Sc2SiGeO7 [Imma, orthorhombic]
functional: r2SCAN0
strong-absorption onset (α = 10 μm⁻¹): 7.426 eV
optical reflectance for 589 nm light: 9.621 %
optical constant n at 589 nm: 1.899
optical extinction coefficient at a wavelength of 589 nm: 0.000
optical constant n at 193 nm: 2.227
optical extinction coefficient at a wavelength of 193 nm: 0.000

In5Sb3S3 [Pmm2]
functional: r2SCAN
strong-absorption onset (α = 10 μm⁻¹): 1.879 eV
optical reflectance for 589 nm light: 32.13 %
optical constant n at 589 nm: 3.461
optical extinction coefficient at a wavelength of 589 nm: 0.704
optical constant n at 193 nm: 1.090
optical extinction coefficient at a wavelength of 193 nm: 1.950

WMoSTe3 [P21/m, monoclinic]
functional: rev-vdW-DF2
strong-absorption onset (α = 10 μm⁻¹): 1.367 eV
optical reflectance for 589 nm light: 47.46 %
optical constant n at 589 nm: 4.647
optical extinction coefficient at a wavelength of 589 nm: 1.868
optical constant n at 193 nm: 1.565
optical extinction coefficient at a wavelength of 193 nm: 1.909

BeAg2SiTe4 [I-4, tetragonal]
functional: r2SCAN
strong-absorption onset (α = 10 μm⁻¹): 1.930 eV
optical reflectance for 589 nm light: 36.97 %
optical constant n at 589 nm: 3.780
optical extinction coefficient at a wavelength of 589 nm: 1.069
optical constant n at 193 nm: 1.634
optical extinction coefficient at a wavelength of 193 nm: 2.046

CaSnGeP2 [R3m]
functional: HSE03
strong-absorption onset (α = 10 μm⁻¹): 1.025 eV
optical reflectance for 589 nm light: 44.44 %
optical extinction coefficient at a wavelength of 589 nm: 1.699
optical constant n at 193 nm: 0.620
optical extinction coefficient at a wavelength of 193 nm: 2.340

YScTa2O8 [P2, monoclinic]
functional: PBEsol
strong-absorption onset (α = 10 μm⁻¹): 4.459 eV
optical reflectance for 589 nm light: 16.42 %
optical constant n at 589 nm: 2.362
optical extinction coefficient at a wavelength of 589 nm: 0.000
optical constant n at 193 nm: 2.050
optical extinction coefficient at a wavelength of 193 nm: 1.485

PdGeSe3 [C2/m, monoclinic]
functional: rev-vdW-DF2
strong-absorption onset (α = 10 μm⁻¹): 1.433 eV
optical reflectance for 589 nm light: 45.08 %
optical constant n at 589 nm: 4.056
optical extinction coefficient at a wavelength of 589 nm: 1.994
optical constant n at 193 nm: 1.683
optical extinction coefficient at a wavelength of 193 nm: 1.890

Ge2Mg2SeS2Te [Cm, monoclinic]
functional: mBJ
strong-absorption onset (α = 10 μm⁻¹): 1.959 eV
optical reflectance for 589 nm light: 43.42 %
optical constant n at 589 nm: 4.691
optical extinction coefficient at a wavelength of 589 nm: 0.881
optical constant n at 193 nm: 1.726
optical extinction coefficient at a wavelength of 193 nm: 1.927

strontium stannate [Imma, orthorhombic], Ba at the Sr position (Ba(Sr)), 25% Ba doping
functional: SG4
strong-absorption onset (α = 10 μm⁻¹): 3.180 eV
optical reflectance for 589 nm light: 16.21 %
optical constant n at 589 nm: 2.346
optical extinction coefficient at a wavelength of 589 nm: 0.054
optical constant n at 193 nm: 2.472
optical extinction coefficient at a wavelength of 193 nm: 0.813

Au4SiGeO6 [P1, triclinic]
functional: PBEsol
strong-absorption onset (α = 10 μm⁻¹): 2.569 eV
optical reflectance for 589 nm light: 23.13 %
optical constant n at 589 nm: 2.833
optical extinction coefficient at a wavelength of 589 nm: 0.220
optical constant n at 193 nm: 1.877
optical extinction coefficient at a wavelength of 193 nm: 1.159

AgH4WNS4 [I-4, tetragonal]
functional: rev-vdW-DF2
strong-absorption onset (α = 10 μm⁻¹): 1.927 eV
optical reflectance for 589 nm light: 33.86 %
optical constant n at 589 nm: 3.383
optical extinction coefficient at a wavelength of 589 nm: 1.117
optical constant n at 193 nm: 1.745
optical extinction coefficient at a wavelength of 193 nm: 1.387

Y4N2STe2 [C2/m]
functional: PBEsol
strong-absorption onset (α = 10 μm⁻¹): 2.259 eV
optical reflectance for 589 nm light: 30.61 %
optical constant n at 589 nm: 3.460
optical extinction coefficient at a wavelength of 589 nm: 0.228
optical constant n at 193 nm: 1.885
optical extinction coefficient at a wavelength of 193 nm: 1.987

wurtzite gallium nitride
functional: r2SCAN
strong-absorption onset (α = 10 μm⁻¹): 3.877 eV
optical reflectance for 589 nm light: 17.40 %
optical constant n at 589 nm: 2.431
optical extinction coefficient at a wavelength of 589 nm: 0.001
optical constant n at 193 nm: 2.759
measured: refractive index 2.4 (hexagonal)

Cu2ZnSiS2Te2 [Fmm2, orthorhombic]
functional: HSE06
strong-absorption onset (α = 10 μm⁻¹): 2.694 eV
optical reflectance for 589 nm light: 26.46 %
optical constant n at 589 nm: 3.103
optical extinction coefficient at a wavelength of 589 nm: 0.207
optical constant n at 193 nm: 2.355
optical extinction coefficient at a wavelength of 193 nm: 2.100

LaLuTa2N4O2 [Fmm2]
functional: RS-DDH
strong-absorption onset (α = 10 μm⁻¹): 2.333 eV
optical reflectance for 589 nm light: 31.26 %
optical constant n at 589 nm: 3.532
optical extinction coefficient at a wavelength of 589 nm: 0.120
optical constant n at 193 nm: 2.103
optical extinction coefficient at a wavelength of 193 nm: 1.375

Ag2Zn2InGaS6 [P1, triclinic]
functional: PBEsol
remark: doubtful: it relaxed to a cell whose proportions differ from the given one's by over 8%
strong-absorption onset (α = 10 μm⁻¹): 2.464 eV
optical reflectance for 589 nm light: 24.72 %
optical constant n at 589 nm: 2.947
optical extinction coefficient at a wavelength of 589 nm: 0.285
optical constant n at 193 nm: 2.449
optical extinction coefficient at a wavelength of 193 nm: 1.904

Pb8Se3Te2S3 [P2/m, monoclinic]
functional: HSE06
strong-absorption onset (α = 10 μm⁻¹): 1.710 eV
optical reflectance for 589 nm light: 49.42 %
optical constant n at 589 nm: 5.459
optical extinction coefficient at a wavelength of 589 nm: 1.204
optical constant n at 193 nm: 0.841
optical extinction coefficient at a wavelength of 193 nm: 1.470

SnSi3 [P1, triclinic]
functional: HSE06
strong-absorption onset (α = 10 μm⁻¹): 1.868 eV
optical reflectance for 589 nm light: 53.50 %
optical constant n at 589 nm: 6.097
optical extinction coefficient at a wavelength of 589 nm: 1.442
optical constant n at 193 nm: 1.019
optical extinction coefficient at a wavelength of 193 nm: 2.761

rutile tin dioxide [P42/mnm, tetragonal]
functional: r2SCAN
strong-absorption onset (α = 10 μm⁻¹): 4.039 eV
optical reflectance for 589 nm light: 11.96 %
optical constant n at 589 nm: 2.057
optical extinction coefficient at a wavelength of 589 nm: 0.002
optical constant n at 193 nm: 2.338
measured: refractive index 2.006 (rutile)

Ag2GeS3 [Cmc21, orthorhombic]
functional: PBEsol
strong-absorption onset (α = 10 μm⁻¹): 1.546 eV
optical reflectance for 589 nm light: 28.27 %
optical constant n at 589 nm: 3.116
optical extinction coefficient at a wavelength of 589 nm: 0.660
optical constant n at 193 nm: 2.067
optical extinction coefficient at a wavelength of 193 nm: 1.577

YGa3Al2N6 [P2, monoclinic]
functional: HSE06
strong-absorption onset (α = 10 μm⁻¹): 4.700 eV
optical reflectance for 589 nm light: 15.36 %
optical constant n at 589 nm: 2.289
optical extinction coefficient at a wavelength of 589 nm: 0.000
optical constant n at 193 nm: 3.039
optical extinction coefficient at a wavelength of 193 nm: 0.872

Cd4SiGeSe8 [Amm2, orthorhombic]
functional: PBEsol
strong-absorption onset (α = 10 μm⁻¹): 2.312 eV
optical reflectance for 589 nm light: 28.02 %
optical constant n at 589 nm: 3.226
optical extinction coefficient at a wavelength of 589 nm: 0.259
optical constant n at 193 nm: 1.968
optical extinction coefficient at a wavelength of 193 nm: 2.006

HfTiZr2S8 [C2, monoclinic]
functional: LC-ωPBE
strong-absorption onset (α = 10 μm⁻¹): 6.769 eV
optical reflectance for 589 nm light: 15.27 %
optical constant n at 589 nm: 2.283
optical extinction coefficient at a wavelength of 589 nm: 0.000
optical constant n at 193 nm: 3.060
optical extinction coefficient at a wavelength of 193 nm: 0.005

K2Al2SeS3 [P1, triclinic]
functional: HSE06
strong-absorption onset (α = 10 μm⁻¹): 5.345 eV
optical reflectance for 589 nm light: 10.08 %
optical constant n at 589 nm: 1.930
optical extinction coefficient at a wavelength of 589 nm: 0.000
optical constant n at 193 nm: 2.733
optical extinction coefficient at a wavelength of 193 nm: 0.849